Computed values

## C2 La1 Ru1 [Cmcm]
MACE-MPA-0 (machine-learned potential) results
arithmetic mean of the Voigt and Reuss shear moduli: 56.11 GPa
Young's modulus (Voigt–Reuss–Hill average): 152.1 GPa
ν (Hill average): 0.355
polycrystalline longitudinal sound velocity: 5.758 km/s
transverse wave speed cT in a polycrystalline solid: 2.727 km/s
Debye temperature from elastic constants: 374.4 K